Calculated properties

compound	system	functional	remark	areal density of contacts between hafnium in the film and vanadium in the electrode [per nm²]	minimum distance between Hf in the film and V in the electrode [angstrom]	mean interfacial bond length between film Hf and electrode V [angstrom]
slab of Pca2_1 Hf0.5Zr0.5O2(111) in contact on both sides with the (111) surface of short-circuited vanadium electrodes	6 cation planes thick, ordered alloy, bcc V strained to fit the film, abrupt single-domain model, polarization counted from cubic fluorite, at the interface that the polarization points toward	r2SCAN+rVV10	not checked against measurements; an electrode reconstructed	22.1	2.84	3.51